Simulation summary

Ti5Si3Te in C2/c
functional: DFT-r2SCAN
net magnetic moment: 0.0 μB/atom

La3MgAlO7 in P63
functional: r2SCAN+U
net magnetic moment: 0.0 μB/atom

Na2Zn3Sn2S8 in P-4
functional: DFT-r2SCAN
net magnetic moment: 0.0 μB/atom

Ba2La5As2Se3S2 in I4/mmm
functional: DFT-PBEsol
net magnetic moment: 0.0 μB/atom

Al7TiTa16O48 in Fmmm
functional: DFT-r2SCAN
remark: the magnetic order is undecided
net magnetic moment: 0.0 μB/atom

Zr5Sb3O in P63/mcm
functional: DFT-r2SCAN
net magnetic moment: 0.0 μB/atom

TbRu2Si2 in I4/mmm
functional: DFT-r2SCAN
remark: 4f moments left out
net magnetic moment: 0.0 μB/atom

HoVO4 in I41/a
functional: DFT-HSE06
remark: 4f moments left out
net magnetic moment: 0.0 μB/atom